First-principles data

Formula	Symmetry	Theory	Width of the clear window above the lowest plasmon [eV]	Width of the hyperbolic range of photon energy [eV]	Chroma C*	Lightness L*	Redness a*	Yellowness b*
hexagonal Li₃BaHg₂	P6/mmm, #191	r2SCAN	0.00	0.00	10	89	-2	10
trigonal Ba₂CaNb₃O₉	P3̄m1, #164	r2SCAN	0.21	0.00	70	47	52	47
rhombohedral Th₂SiP	R3̄m, #166	r2SCAN	0.00	0.00	3	68	1	-3
Na2Ga3N3	P3m1	r2SCAN	0.00	0.56	35	61	-8	34